First-principles data

Within PBEsol, AlAs2Tl (space group P4/mmm) (pressurized to 1.5 GPa) is found to have a calculated band gap of 0.00 eV.